[HSE] α-GeTe: calculated band-gap energy = 0.75 eV; vs experimental value: optical gap 0.8 eV (crystalline, approximate absorption edge, probably Burstein-shifted above the true gap)
[GGA-PBEsol] lanthanum niobium oxide LaNbO4 (I41/a): ΔHf = -3.20 eV per atom
[PBEsol+DMFT] Ca2FeCo3Si2P2 (C2), -2.4% equibiaxial strain in (001): calculated band-gap energy = 0.00 eV
[r²SCAN] GaAlB2P4 (Cm): average electron effective mass = 0.37 m₀
[GGA-PBEsol] Sc2Si2Se7 (C2/m): lowest optical-branch frequency at the BZ center (negative for an imaginary mode) = -125.7 1/cm
[GGA-PBEsol] VPt (P4/mmm), +2% uniaxial strain along [001], other dimensions held (remark: without LO-TO splitting): top zone-centre optical mode = 212 1/cm
[GGA-PBEsol] aluminum gallium nitride Al4GaN5 (R-3m) (remark: doubtful): orientation-averaged phonon thermal conductivity at room temperature = 22.02 W m-1 K-1, κL along the c axis at room temperature = 14.02 W m-1 K-1, average κL at room temperature (isotopically pure) = 22.12 W m-1 K-1
[r²SCAN] MgGaAlSe2Te2 (P1): average electronic part of the relative permittivity = 6.230, orientationally averaged refractive index in the long-wavelength limit = 2.496
[PBEsol+DMFT] intermetallic NiAl7 (Fm-3m): long-time d-shell moment in the paramagnet (maximum over sites) = 0.026 Bohr magnetons, maximum instantaneous local moment of a d shell = 0.974 Bohr magnetons, mass enhancement m*/m = 1.052
[rVV10] Sn3VS7Te (P3m1), at the lattice parameters of Sn3ZrS7Te: net magnetic moment μ = 0.10 μB per atom
[r2SCAN+SOC] B19 TiAu (Pmma), +1.5% equibiaxial strain in (001): net magnetic moment μ = 0.59 μB per atom
[r²SCAN] cesium indium sulfide CsInS2 (C2/c), at the lattice parameters of CsGaS2: mean nearest-neighbour distance = 2.728 angstrom, mean bond length between the In site and its 4 nearest neighbours = 2.462 angstrom